First-principles data

amorphous InGaZnO_x (In/Ga/Zn molar ratio 2/1/2), Ga atom (with a share of the trapped electrons; neighbours O at 1.86, 1.87 and 1.96 Å; nearest metal Zn at 2.47 Å; 4.33 Å from the defect) at an O vacancy holding one H (charge -1; as H on metal; the missing O was bonded to 2 In and 2 Zn; nearest metals Zn at 2.0 Å, In at 2.1 Å, In at 2.3 Å, Zn at 2.4 Å and Ga at 2.7 Å) / r2SCAN meta-GGA (remark: not checked against measurements; a learned potential made the glass; it may ionize in a larger cell; metals trap two of the electrons, and in HSE06 such forms are almost never as stable as charge +1; without the cell's charged background, about 0.2 eV higher per unit of positive charge; with the core hole its sign may differ) / initial-state gallium 1s core-electron binding energy minus its mean value in the film without defects -0.01 eV / initial-state chemical shift of the Ga 1s XPS binding energy from the same atom's defect-free value 0.01 eV
amorphous In-Zn mixed oxide with a molar In-to-Zn ratio of 1:1, O atom (bonded to 3 In and 1 Zn; 3.03 Å from the defect) at an O vacancy holding one H (charge +1; as H on metal; the missing O was bonded to 1 In and 3 Zn; nearest metals Zn at 1.9 Å, Zn at 2.0 Å, Zn at 2.1 Å, Zn at 2.7 Å and In at 3.0 Å) / LAK on r²SCAN geometries (remark: such values missed their lab check; a learned potential made the glass; includes a lasting rearrangement of the glass) / oxygen-17 quadrupolar coupling C_Q 2.68 MHz